Computed values

[ωB97M-V without VV10//ωB97X-D3(BJ)] gaseous IrO2F, name: fluorodioxoiridium (remark: not checked against measurements): isotropic static electronic polarizability = 6.15 Å³
[ωB97M-V without VV10//ωB97X-D3(BJ)] gaseous MoCl4(NMe2), name: tetrachloro(dimethylamido)molybdenum (remark: not checked against measurements): isotropic static electronic polarizability = 21.4 Å³
[ωB97M-V without VV10//ωB97X-D3(BJ)] gaseous MoCpCl2, name: dichloro(cyclopentadienyl)molybdenum (remark: not checked against measurements): isotropic static electronic polarizability = 17.7 Å³
[ωB97M-V without VV10//ωB97X-D3(BJ)] gaseous WF2(NH2), name: amidodifluorotungsten (remark: not checked against measurements; a ground state's spin is unsure): isotropic static electronic polarizability = 8.40 Å³
[ωB97M-V without VV10//ωB97X-D3(BJ)] gaseous CBr2I2, name: dibromodiiodomethane (remark: not checked against measurements): isotropic static electronic polarizability = 18.2 Å³
[ωB97M-V without VV10//ωB97X-D3(BJ)] gaseous Al(NMe2)2, name: bis(dimethylamido)aluminium (remark: not checked against measurements): isotropic static electronic polarizability = 16.1 Å³
[ωB97M-V without VV10//ωB97X-D3(BJ)] gaseous TaI3, name: tantalum triiodide (remark: not checked against measurements; a ground state's spin is unsure): isotropic static electronic polarizability = 24.9 Å³
[ωB97M-V without VV10//ωB97X-D3(BJ)] gaseous ScHCl2, name: dichlorohydridoscandium (remark: not checked against measurements): isotropic static electronic polarizability = 9.67 Å³
[ωB97M-V without VV10//ωB97X-D3(BJ)] gaseous CoHF, name: fluorohydridocobalt (remark: not checked against measurements): isotropic static electronic polarizability = 4.11 Å³
[ωB97M-V without VV10//ωB97X-D3(BJ)] gaseous Nb(OH)3, name: trihydroxoniobium (remark: not checked against measurements; a ground state's spin is unsure): isotropic static electronic polarizability = 9.70 Å³
[ωB97M-V without VV10//ωB97X-D3(BJ)] gaseous ICN, name: cyanogen iodide (remark: not checked against measurements): isotropic static electronic polarizability = 7.16 Å³
[ωB97M-V without VV10//ωB97X-D3(BJ)] gaseous Ir(MeCp), name: (methylcyclopentadienyl)iridium (remark: not checked against measurements): isotropic static electronic polarizability = 18.1 Å³